DFT results

Within rev-vdW-DF2//r2SCAN+rVV10, the reaction Ru(tmm)(CO)3 → Ru(tmm)(CO)2* + CO (Ru(tmm)(CO)3 = tricarbonyl(trimethylenemethane)ruthenium) at a full inhibitor layer of (tert-butyl)(dimethylamino)dimethylsilane (bound by SiMe2(tBu)(NMe2) + H* → SiC6H15* + C2H7N; 2.1 per nm²) on amorphous SiO2 with 4.1 OH per nm² (1.45 nm² cell) (remark: not checked against measurements; from a constrained structure, not a true saddle; one patch of a glass that a learned potential made; the slab has a lower form) is found to have an ETS − E(separated reactants) of 1.69 eV, an activation barrier from the adsorbed state of 2.27 eV and a shift of the transition-state energy by the inhibitor, inhibited less uninhibited surface, each at its best site of 0.61 eV.